Simulation summary

[r2SCAN on HSE06 geometries] wurtzite aluminum nitride, Zn incorporated on the Al sublattice paired with an Al vacancy defect, charge -1, spin 3/2, about Cs symmetry, nucleus: N with 3 Al at 1.84 Å, 3.24 Å from the atom with the most spin (remark: in a test radical the isotropic part was over 25% off the all-electron value): isotropic ¹⁴N hyperfine coupling a = 12.0 MHz, axial ¹⁴N hyperfine coupling b (A∥ = a + 2b) = 5.69 MHz